Simulation summary

formula, case, theory, remark, result
the gas-phase dissociative ionization e⁻ + SnCpMe3 → SnMe3⁺ + Cp + 2 e⁻, -, B2GP-PLYP-D3(BJ)//ωB97X-D3(BJ), not checked against measurements, reaction threshold energy from thermochemistry at 0 K 8.85 eV
aqueous [Ca(NH2OH)(H2O)7]²⁺, "square antiprismatic, singlet, ligand bound by 1 O on N, protonated at amine N; ligand, in any protonation state: hydroxylamine", ωB97M-V/SMD//B3LYP-D4 with no outer waters, -, highest occupied orbital eigenvalue εH -10.281 eV; orbital energy of the possibly diffuse LUMO 0.331 eV; solvation free energy (continuum model) -828.2 kJ mol⁻¹; dipole moment (origin at the center of mass) 5.20 D
wurtzite AlN, "O_i defect, charge -2, atom: N with 4 Al at 1.82 to 1.96 Å, 2.4 Å from the defect", r²SCAN, -, N Bader charge q (ground state) -2.38 e; defect-induced change in the Bader charge on nitrogen 0.02 e
"amorphous MoO3 surface bearing 4.1 OH groups per square nanometer, a model of the native oxide on Mo metal", "tetrakis(dimethylamido)hafnium adsorbed on a full inhibitor layer of (dimethylamino)trimethylsilane (bound by SiMe3(NMe2) + H* → SiC3H9* + C2H7N; 2.7 per nm²), lateral cell area: 1.46 nm²", transition-state theory on HSE06-D3(BJ)//r2SCAN+rVV10, not checked against measurements; one patch of a glass that a learned potential made; with estimated vibrations, Arrhenius E_des for intact molecular desorption at 250 °C 0.76 eV; log10 k_des (k_des in s⁻¹) for desorption of the intact molecule at 150 °C 10.0; log10 k_des (k_des in s⁻¹) for desorption of the intact molecule at 250 °C 11.8; log10 k_des (k_des in s⁻¹) for desorption of the intact molecule at 350 °C 12.9
H2S on clean Ir(111), "adsorbed as the whole molecule, 0.98 per square nanometre", r2SCAN+rVV10, "at best metastable, as a reacted form is lower in r2SCAN+rVV10", "total Bader charge summed over the adsorbate atoms, net of nuclear charge 0.22 e; change in surface work function due to the adsorbate -0.80 eV"
H12Si108 model of a-Si:H with 10% H, "one HF molecule, at the bottleneck of one cell, ring of 10 Si atoms, centered 2.02 Å from the nearest atom of the unperturbed glass, shortest H–Si distance 2.22 Å", r2SCAN+rVV10, "a learned potential made the glass; bonds of the glass change; for the intact gas, which may also react with the glass; another electronic state may be lower; one of the path's saddles is unconfirmed, so the barrier may be too low", "hop length d over the migration barrier 1.2 Å; largest shift in position of a glass atom from before to after the hop 1.4 Å; diffusion barrier of that individual hop from its less stable site, with coarser settings 0.41 eV; activation energy for that single hop out of the deeper well (coarser computational settings) 1.39 eV"
"a-Al2O3 surface, F surface density 7.2 nm⁻²", "ligand transfer F* + Hacac → acac* + HF, which hands acac to a top Al atom (originally bonded to 2 O and 2 F), lateral cell area of 1.11 nm²", transition-state theory on rev-vdW-DF2//r2SCAN+rVV10, "r2SCAN+rVV10 missed its lab check on barriers; a higher saddle may lie on the way; one patch of a glass that a learned potential made; the barrier may be largely the molecule's release from another site; the surface is metastable, as it has a lower form", "log10 of the rate per empty site in s⁻¹ for gas-phase reactant at 1 Torr crossing the barrier at 350 °C 1.6; log10 k (k in s⁻¹) at 150 °C, starting from the adsorbed state -1.4; log10 k (k in s⁻¹) at 250 °C, starting from the adsorbed state 1.2; log10 k (k in s⁻¹) at 350 °C, starting from the adsorbed state 3.0"
first intermediate in the aqueous cleavage of the Ge-O bond of GeCl2(OH)-OGeH3 (a cluster model of GeO2) by water, "3 further explicit waters, in pure water, associative path; at this point: adduct", ωB97M-V/SMD//B3LYP-D4, -, Wiberg bond order between the central Ge and the leaving O 0.74; charge of the central Ge in Knizia's intrinsic atomic orbital scheme 1.44 e; intrinsic atomic orbital (IAO) charge of the departing oxygen -0.91 e
amorphous InGaZnO4 with 6.9 OH per nm², "surface O atom (bonded to H, Zn and Ga; donating an H bond to F; 0.5 Å below the adsorbate-free surface's top heavy atom) beside reacted HF (split into F (on Ga) and H (on O)), coverage 0.86 per nm²", r2SCAN ΔSCF on r2SCAN+rVV10 geometries, "its lab check passed, but had no case like this; one small patch, and a learned potential made the glass; the surface is metastable, as it has a lower form; other products may be lower", "binding energy Eb of the oxygen 1s level with respect to the vacuum level of the surface without adsorbates (calibrated to one measured line) 536.49 eV; ΔBE(O 1s) vs. the substrate peak 1.94 eV; O 1s core-level shift excluding final-state screening, relative to the same line of the substrate 0.58 eV; final-state relaxation term in BE(O 1s) − BE(substrate O 1s) 1.36 eV"
m-phase ZrO2 (P21/c) with a titanium content of 37.5% of all cations, "zero external stress, random alloy modelled by one Zr20Ti12O64 SQS", GGA-PBEsol, -, "mean static k value at fixed strain 25.9; lowest principal low-frequency permittivity at constant strain, electronic plus ionic 19.2; intermediate principal value of the clamped static dielectric tensor 26.1; largest principal low-frequency dielectric constant, clamped (fixed strain) 32.3"
isolated Zn⁰–Pb⁰ atom pair, "spin-polarized (unrestricted), lowest state found", scalar-relativistic r2SCAN, -, number of unpaired electrons (nα − nβ) at r = 0.45 Å 0.00; number of unpaired electrons (nα − nβ) at r = 0.5 Å 0.00; number of unpaired electrons (nα − nβ) at r = 0.6 Å 0.00; number of unpaired electrons (nα − nβ) at r = 0.7 Å 0.00; number of unpaired electrons (nα − nβ) at r = 0.8 Å 0.00; number of unpaired electrons (nα − nβ) at r = 0.9 Å 0.00
gas-phase dissociation GaMe2 → GaMe + CH3, -, r2SCAN-D4//ωB97X-D3(BJ), not checked against measurements, ΔE_diss(0 K) 1.42 eV